Calculated properties

DFT-r2SCAN run on Co3B (space group Pnma) finished: formation energy per atom = -0.11 eV per atom
r2SCAN+U run on Ti2CoO5 (space group Cmcm) finished: formation energy per atom = -2.81 eV per atom